1. Mg2NbPd8 (C2/m): r2SCAN permittivity at 633 nm (ε1) -0.21, permittivity at 633 nm (ε2) 34